Simulation summary

According to DD-PBE0 on r²SCAN+rVV10 geometries, perovskite BaZrO3 with 1 Y for Zr and 1 F for O in 8 formula units (lowest arrangement found, stress-free, space group Cm) (remark: not checked against measurements) has a calculated energy gap of 5.11 eV. At the DD-PBE0 on r²SCAN+rVV10 geometries level, a (110) superlattice of perovskite SrTiO3 and SrZrO3 (3 and 1 cation planes in turn, stress-free, space group P21) (remark: not checked against measurements) shows a calculated energy gap of 3.93 eV. At the HSE06 on r²SCAN+rVV10 geometries level, rock-salt GaN co-doped with 25 at.% Zn and 25 at.% Ge (cation basis) (stress-free, one quasi-random Ga24Zn12Ge12N48 cell) (remark: this method missed its lab check) shows a calculated energy gap (counting any defect levels) of 1.55 eV. At the DD-PBE0 on r²SCAN+rVV10 geometries level, perovskite KTaO3 with 1 Nb for Ta in 8 formula units (stress-free, space group R3m) (remark: not checked against measurements) shows a calculated energy gap of 3.63 eV. According to HSE, P42/nmc tetragonal HfO2 containing 3.12% scandium and 3.12% vanadium on the metal sites (stress-free, one quasi-random Hf30ScVO64 cell) (remark: not checked against measurements; the tetragonal cell is distorted, and is tetragonal only on average) has a calculated energy gap (counting any defect levels) of 3.97 eV. At the HSE06 on r²SCAN+rVV10 geometries level, wurtzite AlN with Mg on 25% of the cation sites and Hf on 25% of the cation sites, with the dopants filling whole columns along c (stress-free, Al24Mg12Hf12N48 cell, uniform polarization reversal through the layered hexagonal structure) shows a calculated energy gap (at the transition state) of 2.98 eV. At the HSE06 on r²SCAN+rVV10 geometries level, wz-Al0.75Sc0.25N:Ca,Ti with 8.33% Ca and 8.33% Ti as percentages of all cation sites (stress-free, one quasi-random Al28Sc12Ti4Ca4N48 cell, uniform polarization reversal through the layered hexagonal structure) shows a calculated energy gap (at the transition state) of 2.27 eV. At the r²SCAN level, ZnO with 8.33% cation-site Cd doping in the layered-hexagonal (h-BN-type) phase, layers held planar (clamped to the wurtzite phase's (0001) plane at +1% biaxial strain, one quasi-random Zn44Cd4O48 cell) (remark: the same calculation in HSE06 missed its lab check) shows a calculated energy gap (counting any defect levels) of 1.28 eV. According to HSE06 on r²SCAN+rVV10 geometries, layered hexagonal (held flat) Al0.67Sc0.33N with Si on 4.17% of the cation sites and C on 4.17% of the anion sites (stress-free, one quasi-random Al30Sc16Si2C2N46 cell) (remark: this method missed its lab check) has a calculated energy gap (counting any defect levels) of 2.16 eV. According to HSE06 on r²SCAN+rVV10 geometries, Hf0.5Zr0.5O2 (Pca2₁) doped with Ce at 12.5% of the cation sublattice (clamped to the polar phase's (111) plane at -2% biaxial strain, in its own lowest orientation, one quasi-random Hf14Zr14Ce4O64 cell) (remark: not checked against measurements) has a calculated energy gap (counting any defect levels) of 3.98 eV. According to HSE06 on r²SCAN+rVV10 geometries, cation-codoped polar orthorhombic ZrO2 containing Mg (6.25% of cation sites) and Ta (12.5% of cation sites) (stress-free, one quasi-random Zr26Ta4Mg2O64 cell, uniform polarization reversal through the tetragonal structure) has a calculated energy gap (at the transition state) of 5.24 eV. According to r²SCAN+rVV10, anatase TiO2 with 1 B for Ti and 1 interstitial H in 16 formula units (lowest arrangement found, stress-free, space group P1) (remark: not checked against measurements) has a calculated energy gap of 2.54 eV.